compound  symmetry  system  theory  remark  result  measured
AsGe₂Te₆  #15  S in an interstitial position  r2SCAN+rVV10  with one Te atom pushed out of its site, with the framework broken  binding energy of one added S atom -0.25 eV  -
CuGaOS  P21/c  interstitial Cl  a hydrogen-like model (on r2SCAN's band mass)  a hydrogen-like estimate  defect's acceptor level, above the valence-band top 0.13 eV; defect's deepest level, from the nearer band edge 0.13 eV  -
N₃Sr₂Ta  #15  -  r2SCANh  -  computed least direct gap 3.56 eV; density 6.22 g/cm³; energy above competing phases -158 meV/atom  -
weberite O₇Sb₂Sr₂  -  -  r2SCAN  -  volume 14 Å³ per atom  -
B₂Co₉Ge₄  #121  C in an interstitial position  r2SCAN  -  binding energy of one added C atom -2.08 eV; volume that one added C atom takes up 7.4 Å³; change of the cell's net moment with one C atom added 1.28 μB  -
ScZr2Sb  Cmcm  -  r2SCAN+rVV10  -  bulk modulus 88 GPa  -
A15-type GeV₃  -  -  r2SCAN+rVV10  -  formation energy -0.4 eV per atom  formation enthalpy = -141.2 kJ/mol (cubic, 298 K)
TaWMo  Fmm2  -  r2SCAN  -  net magnetic moment 0.0 μB per atom  -
In₈Te₁₆VY₇  #166  -  HSEsol  -  formation energy -1.1 eV per atom  -
La2MgO4  Cmce  Ca on La's site  r2SCAN, against HSE06's band edges  -  defect's deepest level, from the nearer band edge 0.88 eV; defect's acceptor level, above the valence-band top 0.88 eV  -
CrZr24W7N48  Cm  -  r2SCAN  -  volume 12 Å³ per atom  -
GaPPt₅(113) slab  #123  -  r2SCAN  -  work function 5.4 eV  -